Computed values

hexagonal NiS, (0001) plane strained biaxially by -2.4%
functional: GGA-PBE
mean density of states in a window of roughly ±0.2 eV centred on E_F: 0.639 states/eV per atom
Fermi velocity averaged over the Fermi surface: 3.399 10⁵ m/s
strain energy: 10.61 meV per atom
mean in-plane stress σ_∥ (positive = tensile): -5.062 GPa

PtNi3Ge2Si2 (space group Pm)
functional: r²SCAN
mean density of states in a window of roughly ±0.2 eV centred on E_F: 0.275 states/eV per atom